Compound, Symmetry, Theory, Theoretical density [g/cm3], ΔE vs. competing phases [meV per atom], Cohesive energy (E_coh) [eV atom⁻¹], Fermi-level density of states [per eV per atom]
FeCo3Ni3B3, No. 186, r2SCAN, 8.08, 76, 5.32, 0.46